DFT results

- body-centered tetragonal ZnO: LDA (VWN) (remark: doubtful: it includes the strain energy of another functional's geometry) relative energy vs. the wurtzite polymorph 36.85 meV per atom
- GaN (space group P-6m2, no. 187): WC (remark: doubtful: it includes the strain energy of another functional's geometry) relative energy vs. the wurtzite polymorph 925.5 meV per atom
- B1 AlAs: PET-MAD-S 1.6 (machine-learned potential) relative energy vs. the wurtzite polymorph 343.1 meV per atom
- CdS (space group P-6m2, no. 187): SevenNet-0 (machine-learned potential) (remark: doubtful: it includes the strain energy of another functional's geometry) relative energy vs. the wurtzite polymorph 257.3 meV per atom
- wurtzite CdTe (space group P6$_3$mc, no. 186), relaxed from Cmc2_1: WC relative energy vs. the wurtzite polymorph 0.00 meV per atom
- MgO (space group P6$_3$/mmc, no. 194): PBEsol relative energy vs. the wurtzite polymorph 442.9 meV per atom
- rock-salt InN (space group Fm-3m): r2SCAN+rVV10 relative energy vs. the wurtzite polymorph 138.5 meV per atom
- SiC (space group P3m1, no. 156): PBEsol (remark: doubtful: it includes the strain energy of another functional's geometry) relative energy vs. the wurtzite polymorph -2.13 meV per atom
- layered hexagonal AlN (space group P6$_3$/mmc, no. 194): rSCAN relative energy vs. the wurtzite polymorph 116.8 meV per atom
- B8 AlP: LDA (remark: doubtful: it includes the strain energy of another functional's geometry) relative energy vs. the wurtzite polymorph 174.8 meV per atom
- BN (space group P6$_3$/mmc, no. 194): MACE-MPA-0 (machine-learned potential) relative energy vs. the wurtzite polymorph 1610 meV per atom
- InSb-I: r2SCAN relative energy vs. the wurtzite polymorph -11.61 meV per atom
- rock-salt CuCl: MACE-MPA-0 (machine-learned potential) relative energy vs. the wurtzite polymorph 178.1 meV per atom
- 4H-ZnS (space group P63mc), started as P63mc (form 2): rVV10 (remark: doubtful: it includes the strain energy of another functional's geometry) relative energy vs. the wurtzite polymorph -2.42 meV per atom
- BP (space group P63/mmc): MACE-MPA-0 (machine-learned potential) (remark: doubtful: it includes the strain energy of another functional's geometry) relative energy vs. the wurtzite polymorph 366.1 meV per atom
- sphalerite-type CdSe: rSCAN relative energy vs. the wurtzite polymorph -0.09 meV per atom